crystal  space group  experiment  method  result
CsTlWO4  C2/m  -  r2SCAN meta-GGA  volumetric mass density 6.51 g cm⁻³; cohesive energy 5.22 eV/atom
CsInMo2O8  P-3m1  -  r2SCAN meta-GGA  volumetric mass density 3.88 g cm⁻³; energy relative to the most stable decomposition products -30 meV atom⁻¹; cohesive energy 5.24 eV/atom
anti-La2O3-type Mg3N2  -  Mg3N2 (body-centred cubic, Ia-3): density 2.71 g/cm³  r2SCAN meta-GGA  volumetric mass density 2.91 g cm⁻³
NiAs-type CrTe  -  -  r2SCAN+rVV10  volumetric mass density 6.38 g cm⁻³; energy relative to the most stable decomposition products 34 meV atom⁻¹; cohesive energy 3.49 eV/atom; total DOS at the Fermi energy 0.37 per eV per atom
FePd3H  Pm-3m  -  r2SCAN meta-GGA  volumetric mass density 10.29 g cm⁻³; energy relative to the most stable decomposition products 15 meV atom⁻¹; cohesive energy 3.99 eV/atom; total DOS at the Fermi energy 0.26 per eV per atom
LaVFeB6  Imm2  -  r2SCAN meta-GGA  volumetric mass density 5.90 g cm⁻³; cohesive energy 6.15 eV/atom; total DOS at the Fermi energy 0.29 per eV per atom
Ca2SiSe4  Pnma  -  r2SCAN+rVV10  volumetric mass density 3.61 g cm⁻³; energy relative to the most stable decomposition products 8 meV atom⁻¹; cohesive energy 4.41 eV/atom
BaOsPF  P4/nmm  -  r2SCAN meta-GGA  volumetric mass density 7.99 g cm⁻³; energy relative to the most stable decomposition products 0 meV atom⁻¹; cohesive energy 5.68 eV/atom; total DOS at the Fermi energy 0.16 per eV per atom